First-principles data

Within MS-B86bl, InMnVF6 [P-31c] (remark: doubtful: it includes the strain energy of another functional's geometry) is found to have a total-energy difference E − E(ordered P312) of -0.197 meV per atom. Within WC, CuPdAu7 [P-31c] (remark: doubtful: it includes the strain energy of another functional's geometry) is found to have a total-energy difference E − E(ordered P312) of 2.459 meV per atom. Within r²SCAN, KNiRhCl6 [P-31m] (remark: doubtful: it includes the strain energy of another functional's geometry) is found to have a total-energy difference E − E(ordered P312) of 87.90 meV per atom. LaPtSbO6 [P-31m] was studied in r²SCAN+rVV10 (remark: doubtful: it includes the strain energy of another functional's geometry), where its total-energy difference E − E(ordered P312) equals 54.11 meV per atom. Within HSE, MnPdPtO6 [P-31m] (remark: not the ground state; doubtful: it includes the strain energy of another functional's geometry) is found to have a total-energy difference E − E(ordered P312) of 6.258 meV per atom. AcMnTeO6 [P-31m] was studied in LAK (remark: not the ground state; doubtful: it includes the strain energy of another functional's geometry), where its total-energy difference E − E(ordered P312) equals 212.0 meV per atom. CsMnOsO6 [P-31m] was studied in WC (remark: doubtful: it includes the strain energy of another functional's geometry), where its total-energy difference E − E(ordered P312) equals 98.33 meV per atom. CsCaBiBr6 [P-31m] was studied in r²SCAN0 (remark: doubtful: it includes the strain energy of another functional's geometry), where its total-energy difference E − E(ordered P312) equals 73.17 meV per atom. MgTlO6Br [P-31m] was studied in r²SCAN-L, where its total-energy difference E − E(ordered P312) equals 286.0 meV per atom. SrSbAsO6 [P-31c] was studied in LDA (remark: doubtful: it includes the strain energy of another functional's geometry), where its total-energy difference E − E(ordered P312) equals -1.763 meV per atom. TlMgSbBr6 [P-31m] was studied in MS2 (remark: doubtful: it includes the strain energy of another functional's geometry), where its total-energy difference E − E(ordered P312) equals 38.23 meV per atom. SrRuFeO6 [P-31m] was studied in GGA-PBEsol (remark: not the ground state; doubtful: the cells may be in different spin or electronic states, so their differences needn't come from the stated change), where its total-energy difference E − E(ordered P312) equals 42.55 meV per atom. YZrSbO6 [P-31m] was studied in HSE, where its total-energy difference E − E(ordered P312) equals 17.71 meV per atom. HfPtVS6 [P-31c] was studied in PET-OMat-S (machine-learned potential) (remark: doubtful: it includes the strain energy of another functional's geometry), where its total-energy difference E − E(ordered P312) equals -0.999 meV per atom. Within vdW-DF-cx, IrCoPbO6 [P-31m] (remark: doubtful: it includes the strain energy of another functional's geometry) is found to have a total-energy difference E − E(ordered P312) of 63.48 meV per atom. Within rev-vdW-DF2, PtZrSnSe6 [P-31c] is found to have a total-energy difference E − E(ordered P312) of -8.757 meV per atom.